According to a photovoltaic cell's simulation (drift-diffusion, with HSE06's gap and AMSET on r²SCAN's bands), chalcopyrite cadmium silicon arsenide (light: sun, lifetime: 1, gap: HSE06, bands: semilocal) has a photovoltaic efficiency η in sunlight of 18.3 %, a PV cell open circuit voltage under solar irradiation of 0.76 V, a short-circuit photocurrent normalised to incident solar power of 306 mA/W and a solar cell fill factor in sunlight of 78 %.